First-principles data

Compound & Symmetry & Case & Theory & Remark & Surface formation energy [J/m2] \\
\hline
CaPt2AlSi (100) surface & P4/nmm & 12.4 Å thick & N12 & doubtful: it includes the strain energy of another functional's geometry & 1.26 \\
Ir2Ni (001) surface & Pnma & 3.9 Å thick & PBEsol & - & 2.78 \\